Computed values

gas-phase reaction Ir(iPr-amd)(C2H4)2 + NH3 → Ir(NH2)(C2H4)2 + HiPr-amd, iPr-amd: N,N'-diisopropylacetamidinato; r2SCAN-D4//PBE0-D3(BJ) (remark: not checked against measurements; the saddle lies below the separated products; the barrier from the reactants' complex may be much higher); activation enthalpy at 298 K (one step, from separated reactants) -8.5 kJ/mol
gaseous RuF(CO), name: carbonylfluororuthenium; ωB97M-V//ωB97X-D3(BJ); Ru 4d share of the extra electron's orbital in the relaxed anion 100 %; root-mean-square radius of the extra electron's orbital in the relaxed anion 1.1 Å
clean (100)-oriented TiN surface, surface Ti atom (bonded to 5 N, and to Si of the adsorbate; level with the adsorbate-free surface's top heavy atom) beside the adsorbed product of the step SiMe2(NMe2)2 → SiMe2(NMe2)* + NMe2*, surface coverage 0.86 nm⁻²; PBEsol ΔSCF on r2SCAN+rVV10 geometries (remark: its lab check passed, but had no case like this; the product may have lower forms); core-level Ti 2p3/2 binding-energy shift (relative to the substrate's own line) -0.05 eV
hydroxylated monoclinic HfO2(-111), with 2.3 terminal OH and 2.3 bridging OH per nm², surface O atom (bonded to 3 Hf, and to Hf of the adsorbate; 1.3 Å below the adsorbate-free surface's top heavy atom) beside the adsorbed product of the step O-Hf(NMe2)3* + H2O → O-Hf(NMe2)2(OH)* + HNMe2 (earlier: Hf(NMe2)4 binds at O-H and loses NMe2 as HNMe2), coverage 0.76 per nm²; PBEsol ΔSCF on r2SCAN+rVV10 geometries (remark: its lab check passed, but had no case like this; the product may have lower forms); core-level O 1s binding energy (from the vacuum level of the adsorbate-free surface, calibrated to one measured line) 535.37 eV; core-level O 1s binding-energy shift (relative to the substrate's own line) 0.02 eV
Co (space group #194), brittle cleavage parallel to the (0001) crystallographic plane, split where the atomic layer spacing is 1.98 Å; DFT-PBEsol (remark: not checked against measurements); relaxed work of separation (both faces together, in the 1×1 cell) 5.08 J/m²; rigid work of separation (both faces together, unrelaxed) 5.15 J/m²; peak traction (in rigid separation) 36.3 GPa; opening at the peak traction 0.54 Å; rigid work of separation per broken bond 0.56 eV
CuAu-ordered Ga0.5Al0.5As, erbium-on-gallium substitution, ordered alloy, under the most favorable growth conditions for the defect, Δμ_Er = -2.62 eV and Δμ_Ga = 0 eV relative to the elemental phases; r2SCAN with HSE06 band edges (remark: the defect may not keep this charge in a larger cell; the guest's 4f shell is frozen; not checked against measurements); formation energy with Fermi level at valence band top (charge -1) 4.45 eV
adsorbed Mo(NH)Cl3 on β-phase Mo2N(001) with a mixed Mo–N termination; rev-vdW-DF2 (remark: the program warned about an electronic state); shortest bond from adsorbate Mo to surface Mo 2.82 Å; shortest bond from adsorbate Cl to surface Mo 2.48 Å; shortest bond from adsorbate N to surface Mo 2.02 Å; longest Mo-Cl bond length within the adsorbate 2.48 Å; Mo-N bond length within the adsorbate 1.87 Å; N-H bond length within the adsorbate 1.03 Å
InGaZnO4 (space group P2/m), vacancy of Zn next to interstitial H, Ga and Zn ordered in rows, charge 0, spin 1/2, about C1 symmetry, nucleus: Ga with 4 O at 1.82 to 1.88 Å, 2.69 Å from the atom with the most spin; r2SCAN on HSE06 geometries (remark: this charge is never the stable one; the isotropic part lacks core polarization; in a test radical the isotropic part was over 25% off the all-electron value); isotropic ⁶⁹Ga hyperfine coupling a -32.9 MHz; axial ⁶⁹Ga hyperfine coupling b (A∥ = a + 2b) 0.39 MHz
gaseous SnCl2(OiPr), name: dichloro(isopropoxo)tin; ωB97X-D3(BJ); shortest Sn-Cl distance (center to ligand) 2.321 Å; longest Sn-Cl distance (center to ligand) 2.336 Å; Sn-O distance 1.953 Å; Cl-Sn-Cl angle 108 degrees; smallest Cl-Sn-O angle 104 degrees; largest Cl-Sn-O angle 106 degrees
gas-phase dissociation Pt(CO)2(NCMe)⁻ (in loosely held pieces) → Pt(CO)(NCMe)⁻ + CO, NCMe: acetonitrile; ωB97M-V//ωB97X-D3(BJ) (remark: not checked against measurements); dissociation energy at 0 K 1.18 eV
graphene-supported In_6 cluster, most stable configuration found, no reaction with the surface; rev-vdW-DF2 (remark: the same calculation in r2SCAN+rVV10 missed its lab check); binding energy per atom against isolated adatoms (positive if bound) 0.72 eV; energy to detach one atom as an isolated adatom 1.41 eV; binding energy per atom against free atoms (positive if bound) 1.62 eV; energy to split into adsorbed clusters of 4 and 2 atoms 1.98 eV; energy to split into adsorbed clusters of 3 and 3 atoms 2.60 eV
diamond cubic Si (space group Fd-3m), interstitial Sc, net spin 0 μB at charge +3 and 1 μB at charge +2; DD-r2SCAN; transition level above valence band (+3/+2) 0.07 eV; transition level below conduction band (+3/+2) 1.08 eV
F at an interstitial site in amorphous In-Zn oxide (In:Zn = 1:2 at. ratio), fluoride site at q = -1, bond lengths F–Zn 1.98 and 2.03 Å, F–In 2.22 Å, EF at the CBM, relative to ½F2; HISS (remark: a learned potential made the glass; not checked against measurements; one site in one model); formation energy (charge -1) -3.65 eV
interstitial Co in amorphous Si3N4, charge state 0, averaged over the lowest-energy site in each cell; HSE06 on r2SCAN geometries (remark: not checked against measurements; a learned potential made the glass; the guest binds to a flaw of the glass in some cells); solution energy (against a free Co atom) -2.47 eV
MnP-type NiSi (space group Pnma), Sc on Ni's site; DFT (r2SCAN) (remark: not checked against measurements); relaxation volume 14.1 Å³; slope of the formation energy with tensile biaxial strain in the (001) plane -134 meV/%; slope of the formation energy with tensile strain under uniaxial stress along [100] -43 meV/%
CF3CHO on the (211) surface of rhodium; optB88-vdW//rev-vdW-DF2 (remark: the same calculation in rev-vdW-DF2 missed its lab check); adsorption energy (negative if bound) -1.62 eV; formation energy (against H2O(g), CH4(g), HF(g) and H2(g)) 3.06 eV
a C dangling bond (backed by three Si) near the interface of SiO2 on the polar faces of 4H-SiC (model 2), 1.0 Å into the 4H-SiC from interface 2, the C face, (000-1), of 4H-SiC against SiO2; hybrid DFT (HSE06) (remark: one site in one model; one charge is only metastable; this method failed its lab check); transition level above valence band of 4H-SiC (+1/0) -0.26 eV
amorphous Al2O3 MIM capacitor with Ru(0001) electrodes, Al atom (bonded to 5 O at 1.77 to 1.98 Å; 3.7 Å into the amorphous Al2O3 from the electrode's outer plane) in a stack; PBEsol ΔSCF on r2SCAN geometries (remark: atoms' shifts narrowly missed their lab check; one small model of the interface; the stack has a lower, rebuilt form; the shift's zero is unsure by a few tenths of an eV; the frozen core made Al's shifts 12% off in test molecules); core-level Al 2p binding-energy shift (relative to the mean line 3 to 5.5 Å from the metal in the amorphous Al2O3) -0.10 eV; initial-state part of the Al 2p shift (relative to the mean line 3 to 5.5 Å from the metal in the amorphous Al2O3) -0.03 eV; final-state (screening) part of the Al 2p shift (relative to the mean line 3 to 5.5 Å from the metal in the amorphous Al2O3) -0.07 eV
non-crystalline Si3N4 with 4.3 surface NH2 and 4.3 surface NH per square nanometer, reaction N-H* + Si(nBu)(OH)3 → N-Si(nBu)(OH)2* + H2O (Si(nBu)(OH)3 = butyltrihydroxysilane), 1.16 nm² surface unit cell, gas-phase pressure of 10 Pa; transition-state theory on optB88-vdW//r2SCAN+rVV10 (remark: r2SCAN+rVV10 missed its lab check on sticking probabilities; its edge-sharing tetrahedra may be unusually reactive; one patch of a glass that a learned potential made; the slab has a lower form; with estimated vibrations); log10 of the rate constant of the reaction from the adsorbed state in s⁻¹ (250 °C) -2.7
the reaction PH2* → PH* + H* on Al-terminated RuAl(100); RPBE//rev-vdW-DF2 (remark: not checked against measurements); reaction energy (each species adsorbed separately) 0.10 eV
OH-terminated amorphous SiO2 (4.1 OH nm⁻²), reaction O-[C2H6ClSi]* + MoO2Cl2 → O-MoOCl2(O[C2H6ClSi])* at a full inhibitor layer of dichlorodimethylsilane (bound by SiMe2Cl2 + H* → SiC2H6Cl* + HCl; 2.8 per nm²), less one molecule per cell,, supercell area of 1.45 nm²; rev-vdW-DF2//r2SCAN+rVV10 (remark: not checked against measurements; one patch of a glass that a learned potential made; the slab has a lower form); reaction energy (from the separated reactants to the adsorbed products) -0.33 eV
conversion of Co(cyclo[CCHCHCHCH])* to Co* and cyclo[CCHCHCHCH]* on CoAl(110) with both Al and Co in the terminating layer; harmonic transition-state theory on optB88-vdW//rev-vdW-DF2 (remark: the same calculation in rev-vdW-DF2 missed its lab check on barriers; the saddle has no imaginary mode on a rigid slab); log10 of the forward rate constant in s⁻¹ (200 °C) 6.2; log10 of the forward rate constant in s⁻¹ (300 °C) 7.4; log10 of the forward rate constant in s⁻¹ (400 °C) 8.3
adsorbate-free CoSi2(111) cut to expose an intact Si-Co-Si sandwich layer, C atom (bonded to 2 H, N and C; one of 4 alike) of intact adsorbed SiH2(NEt2)2, surface coverage 0.91 nm⁻²; r2SCAN ΔSCF on r2SCAN+rVV10 geometries (remark: not checked against measurements; partly dissociated, with a bond stretched by over 18%; at best metastable, as a reacted form is lower); core-level C 1s binding-energy shift (relative to C bonded to 2 H, N and C in gaseous SiH2(NEt2)2, after adding the adsorbate-free surface's work function) -0.51 eV; initial-state part of the C 1s shift (relative to C bonded to 2 H, N and C in gaseous SiH2(NEt2)2, after adding the adsorbate-free surface's work function) 1.44 eV; final-state (screening) part of the C 1s shift (relative to C bonded to 2 H, N and C in gaseous SiH2(NEt2)2, after adding the adsorbate-free surface's work function) -1.95 eV
PtIn2 (space group Fm-3m), r2SCAN structure; LAK + Boltzmann transport with a constant mean free path (remark: the same calculation in r2SCAN missed its lab check); ordinary weak-field Hall coefficient at 295 K (negative if electron-like) 0.653 ×10⁻¹⁰ m³/C